First-principles data

| Compound | Symmetry | Case | Theory | Remark | Result |
|---|---|---|---|---|---|
| Li5CrF8 | R-3m, no. 166 | - | PBE+U | - | volume 10.4 Å³ per atom |
| PbSb | Fm-3m, no. 225 | - | PET-OMat-S (machine-learned potential) | without LO-TO splitting | highest zone-center phonon 64 cm⁻¹ |
| SnGeTe2 | Cm | +1.2% shear strain between [001] and [010] | PW91 | - | computed band gap 0.45 eV |
| hafnium zirconate (HfZrO4) | Pmmn, no. 59 | - | GGA-PBE | - | longest distance from Hf to its first shell of neighbours 2.067 Å |